Task: estimate the r²SCAN+D3(BJ) result for a neutral missing N atom (v_N) (site 7 of 8) in AlGa2In5N8 (#156) (relative to the pure elements, supercell of 48 atoms).
Answer: defect formation enthalpy ΔHf 1.83 eV

Task: estimate the PBEsol result for a neutral Sc antisite on the Y site (Sc_Y) (7-fold site) in Sc2Y2La2O9 (#8) (relative to the pure elements, supercell of 30 atoms) (remark: doubtful: a reported test of magnetic order or of stability may not show what is said of it).
Answer: defect formation enthalpy ΔHf -0.20 eV

Q: What does PBEsol give for a neutral Mg antisite on the Pt site (Mg_Pt) (next to 4 Mg and 5 Sc) in Pt2Sc3Mg (#26) (relative to the pure elements, supercell of 24 atoms)?
A: The defect formation enthalpy ΔHf is 3.19 eV.

Task: estimate the r2SCAN result for a neutral missing vanadium atom (Va_V) (site 2 of 2) in AlV2ScO6 (#146) (relative to the pure elements, supercell of 40 atoms) (remark: doubtful: the run may have ended in a false, metastable or unconverged electronic or spin state).
Answer: defect formation enthalpy ΔHf 3.17 eV

Q: What does r2SCAN give for a neutral missing W atom (v_W) (next to 1 Ge and 9 Si) in W3GeSi5 (#42) (relative to the pure elements, supercell of 27 atoms)?
A: The defect formation enthalpy ΔHf is 3.32 eV.

Task: estimate the HSE06+D3(BJ) result for a neutral Pt antisite on the S site (Pt_S) (next to 3 Sn) in PtSn3S8 (#166) (relative to the pure elements, supercell of 24 atoms) (remark: doubtful: it includes the strain energy of another functional's geometry).
Answer: defect formation enthalpy ΔHf 1.81 eV

Task: estimate the r2SCAN result for a neutral Bi-on-Cu antisite in AgCuBiO4 (Imma) (28-atom cell, from the pure elements).
Answer: defect formation enthalpy ΔHf -0.19 eV

Q: What does r2SCAN give for a neutral missing N atom (v_N) (site 1 of 4) in Nb2Zr3CN4 (#8) (relative to the pure elements, supercell of 30 atoms)?
A: The defect formation enthalpy ΔHf is 2.48 eV.

Q: What does r²SCAN+D3(BJ) give for a neutral missing Ga atom (v_Ga) (site 2 of 3) in Ga3BN2As2 (#8) (relative to the pure elements, supercell of 32 atoms)?
A: The defect formation enthalpy ΔHf is 2.76 eV.

Task: estimate the PBEsol result for a neutral In antisite on the Rb site (In_Rb) in In4Rb (#139) (supercell of 25 atoms, under indium-rich conditions).
Answer: defect formation enthalpy ΔHf 0.60 eV

Q: What does PET-OMat-S (machine-learned potential) give for a neutral interstitial B atom (B_i) in PtCaP (#26) (relative to the pure elements, supercell of 24 atoms)?
A: The defect formation enthalpy ΔHf is 1.66 eV.

Q: What does vdW-DF2 give for a neutral missing Ni atom (v_Ni) (next to 6 Al, 2 Cu and 4 Ni) in Al2CuNi3 (#65) (relative to the pure elements, supercell of 36 atoms) (remark: doubtful: it includes the strain energy of another functional's geometry)?
A: The defect formation enthalpy ΔHf is 0.76 eV.

Q: What does HSE06 give for a neutral Al self-interstitial (Al_i) in Al2Ru3La5 (#199) (relative to the pure elements, supercell of 40 atoms) (remark: doubtful: it includes the strain energy of another functional's geometry)?
A: The defect formation enthalpy ΔHf is 1.89 eV.

Q: What does HSE06 give for a neutral Zn self-interstitial (Zn_i) in Zn4SrGe3 (#123) (relative to the pure elements, supercell of 32 atoms) (remark: doubtful: it includes the strain energy of another functional's geometry)?
A: The defect formation enthalpy ΔHf is 1.59 eV.

Q: What does PBEsol give for a neutral missing In atom (v_In) (next to 12 Cu and 4 In) in SnIn3Cu8 (#8) (relative to the pure elements, supercell of 36 atoms)?
A: The defect formation enthalpy ΔHf is 0.73 eV.

Q: What does PBEsol give for a neutral H interstitial in Cs2LiMnH6 (P-3) (30-atom cell, from the pure elements)?
A: The defect formation enthalpy ΔHf is -0.19 eV.